Computed values

## MnIr5 (space group P2/m)
r²SCAN results
ΔE_f: -0.2 eV atom⁻¹